Calculated properties

Crystal  Symmetry  Functional  Result
NaBaPt2Pb4  Amm2  r²SCAN  Fermi-level density of states g(EF) in the presence of SOC 0.36 per eV per atom
La2MgSn8  P4/mmm  r²SCAN  Fermi-level density of states g(EF) in the presence of SOC 0.49 per eV per atom
ThPt3Si  No. 107  r²SCAN  Fermi-level density of states g(EF) in the presence of SOC 0.34 per eV per atom
Y2ZnSb  Amm2  r2SCAN+rVV10  Fermi-level density of states g(EF) in the presence of SOC 0.62 per eV per atom
Mg3Rh2PdSn3  P-62m  r²SCAN  Fermi-level density of states g(EF) in the presence of SOC 0.21 per eV per atom
Mg2PtGe  P63/mmc  r²SCAN  Fermi-level density of states g(EF) in the presence of SOC 0.18 per eV per atom
Ni7AlSn2As2  No. 139  r²SCAN  Fermi-level density of states g(EF) in the presence of SOC 0.39 per eV per atom
Zr3TaSe8  No. 166  r2SCAN+rVV10  Fermi-level density of states g(EF) in the presence of SOC 0.34 per eV per atom
Hf3Al  Pm-3m  r²SCAN  Fermi-level density of states g(EF) in the presence of SOC 0.86 per eV per atom; cohesive energy per atom with spin-orbit coupling (SOC) 5.66 eV per atom
AcNiH4  P21/m  r²SCAN  Fermi-level density of states g(EF) in the presence of SOC 0.13 per eV per atom
Ti3RhPtIn3  No. 174  r²SCAN  Fermi-level density of states g(EF) in the presence of SOC 0.47 per eV per atom
MnRh2Pt  No. 119  r²SCAN  Fermi-level density of states g(EF) in the presence of SOC 0.80 per eV per atom; cohesive energy per atom with spin-orbit coupling (SOC) 5.05 eV per atom